r2SCAN+rVV10 gives the band of the bend of NH bonded to two Si (mixed with the antisymmetric Si-N stretch of NH bonded to two Si; the 2nd highest in wavenumber of 3 such; one mode per cell) at the reacting site before the step N-HfCl3* + NH3 → N-HfCl2(NH2)* + HCl (earlier: HfCl4 binds at N-H and loses Cl as HCl) on (0001) face of beta-Si3N4 carrying 6.0 NH2 sites and 6.0 NH sites per nm² (1.5 nm² per periodic cell) (remark: not checked against measurements) a per-cell infrared absorption intensity for light polarized normal to the surface of 4.5 km/mol. r2SCAN+rVV10 predicts that Rh_4 on clean monoclinic WO3(001) (non-reacted adsorption configuration) (remark: this method missed its lab check) has an E(heaped or upright) − E(flat-lying) of 0.20 eV. DFT-LDA predicts that monoclinic (P21/c) Hf0.5Zr0.5O2 with Mg on 3.12% of the cation sites and Ta on 6.25% of the cation sites (stress-free, one quasi-random Zr15Hf14Ta2MgO64 cell) (remark: not checked against measurements) has a minimum pseudocubic lattice parameter of 5.053 Å, an intermediate pseudocubic lattice parameter of 5.148 Å and a longest pseudocubic lattice parameter of 5.219 Å. rev-vdW-DF2//r2SCAN+rVV10 predicts that the etch step (*O)SiF3 + CHF3(g) → *OCHF2 + SiF4(g) (CHF3 breaking the last Si-O back bond; once the site has reacted with 2 HF) on a-SiO2 surface at a coverage of 4.1 F nm⁻² (four-coordinate Si site, Si-F = 1.56/1.57/1.57 Å and Si-O = 1.60 Å in the initial state, 1.60 Å bond dissociates, 1.45 nm² periodic cell) (remark: not checked against measurements; a better way to the gas may need less; one patch of a glass that a learned potential made; one site of one small amorphous model; the surface is metastable, as it has a lower form) has an E_des of the gaseous product of 0.21 eV. B3LYP-D4/C-PCM predicts that the second reaction intermediate for cleaving the Si–N bond of SiF3–NHSiF3 (a cluster representing silicon nitride) with HF and H3O⁺ in water (3 further explicit waters, etchant at 1 mol/L, its parts already together, associative path; at this point: adduct) has a d(Si–N) for the bond to the leaving group of 1.985 Å. rev-vdW-DF2 predicts that the dissociation of adsorbed CH3CH(CH3)OH into CH3C(CH3)OH* and H* on Rh(111) bearing 1.3 hexafluoroacetylacetonate per nm² (1.57 nm² cell, hfac: hexafluoroacetylacetonate) (remark: this method missed its lab check on clean surfaces' barriers; any barrier to entering the layer is left out) has a transition-state level on the energy profile, with the gas-phase reactant as zero of -0.33 eV. r2SCAN+rVV10 predicts that the clean (110) surface of GaAs following HBr adsorption to a coverage of 0.7 molecules/nm² (1.35 nm² slab cell) has a number of cleaved back bonds in the supercell of 0. RPBE//rev-vdW-DF2 gives H2* on Ir(211) with C5H5 preadsorbed at 2.2 nm⁻² (slab cell with a surface area of 1.82 nm²) (remark: the same calculation in rev-vdW-DF2 missed its lab check on clean surfaces; it may split as it lands) an adsorption energy E_ads (negative = bound) of 0.01 eV. rev-vdW-DF2 on r2SCAN+rVV10 geometries gives one N2 molecule in a-Na2Si2O5 (at one cell's bottleneck, in a ring of 3 Na, 3 Si and 6 O atoms, centred 1.04 Å from the nearest atom of the undisturbed glass, closest contact N to Na 2.43 Å) (remark: not checked against measurements; a learned potential made the glass; bonds of the glass change; a lower path may be missing) a permeation barrier (highest point on the lowest-barrier path through the glass, relative to the free gas) of 1.61 eV and a diffusion activation energy ED (maximum along the most favourable pathway through the glass, measured from the most stable site) of 1.65 eV. TASK on r2SCAN+rVV10 geometries gives the Mo/o-Hf0.5Zr0.5O2/Mo stack in short circuit ((001)-oriented Pca2_1 film, (110)-oriented metal) (8 cation layers thick, ordered alloy, bcc Mo strained to match the film, abrupt single-domain model, polarization referenced to cubic fluorite, 1/2 O added per outermost cation at the top interface) (remark: not checked against measurements; such voltages were far off in lab checks, mostly with the wrong sign) a Vbi at D = 0 (top electron barrier minus bottom) of -0.07 V. r2SCAN ΔSCF on HSE06 geometries predicts that an N atom (bonded to 4 Si at 1.86 to 1.95 Å; 3.2 Å from the defect's centre; 3.8 Å into the amorphous Si3N4 from the interface at the Ga face (0001) of GaN) at an N vacancy (charge +1; 5.3 Å into the amorphous Si3N4 from the interface at the N face (000-1) of GaN) in a stack of Si3N4/GaN structure with polar interfaces (remark: atoms' shifts narrowly missed their lab check; one small model of the interface; includes a wider rearrangement of the stack; atoms move off their sites; a bond of the stack has broken; includes this model's interface dipole) has a N 1s core-level shift relative to the mean binding energy inside defect-free GaN of 1.58 eV. optB86b-vdW on r2SCAN geometries predicts that Pt interstitial migration in MoP (molybdenum phosphide) (#187) (remark: not checked against measurements) has an in-plane migration barrier, (001) plane of 1.87 eV, a migration energy for three-dimensional diffusion of 1.88 eV and a formation energy of the highest transition state for Pt migration, referenced to bulk Pt of 7.36 eV. HSE06 hybrid DFT predicts that Ti at the Hf position (Ti_Hf) in HfO2 (hafnia) (#29) (charge -2, spin 1, about C1 symmetry, nucleus: O with 3 Hf at 2.11 to 2.17 Å and 1 Ti at 2.19 Å, 2.19 Å from the atom with the most spin) (remark: the electron may be partly the host's own) has a ¹⁷O A-tensor eigenvalue of smallest magnitude of 1.40 MHz, an intermediate-magnitude principal value of the ¹⁷O hyperfine tensor of 1.96 MHz, a ¹⁷O A-tensor eigenvalue of largest magnitude of 3.17 MHz and a core correction A1c to the ¹⁷O Fermi-contact hyperfine coupling of 0.26 MHz. rev-vdW-DF2 predicts that Co(CH2CHCH2) adsorbed on the Co/Si termination of CoSi2(110) has a d_min(Co–Si), adsorbate Co to surface Si of 2.33 Å, a shortest Co(adsorbate)–Co(surface) bond length of 2.65 Å, a d_min(C–Si), adsorbate C to surface Si of 1.94 Å, a longest Co–C bond in the adsorbed species of 2.18 Å, a longest C–H bond in the adsorbed species of 1.10 Å and a maximum C–C bond distance in the adsorbate of 1.50 Å. r2SCAN on HSE06 geometries gives the H–N complex (H_i–N_O) in θ-aluminum oxide (charge -1, spin 1/2, on the O site with 3 Al at a mean 1.83 Å, about Cs symmetry, nucleus: N with 1 H at 1.09 Å and 3 Al at 1.80 to 1.91 Å, part of the defect, 1.09 Å from the atom with the most spin) (remark: this charge is never the stable one; in a test radical the isotropic part was over 25% off the all-electron value) a ¹⁴N isotropic hyperfine coupling constant of 52.8 MHz and a nitrogen-14 anisotropic hyperfine parameter (A∥ − a)/2 of 6.43 MHz. DD-r2SCAN predicts that the H–Zn complex (H_i–Zn_Sn) in rutile stannic oxide (#136) (ground-state configuration in each charge state) (remark: not checked against measurements) has a charge-state -1 relaxation volume, Fermi level pinned to the valence band edge of 3.0 Å3, a relaxation volume of the defect with charge -1, electron chemical potential at the CBM of -5.6 Å3, a strain derivative of the defect formation energy, dE_f/dε, for biaxial tension in the (001) plane, q = -1, EF at the VBM of -86 meV/%, a strain derivative of the defect formation energy for uniaxial stress along [100] (tensile strain positive), charge state -1, EF at the VBM, minimum over defect orientations of -24 meV/% and a formation energy change per unit tensile strain under [100] uniaxial stress, highest value over orientations, q = -1, EF at the valence band maximum of -11 meV/%.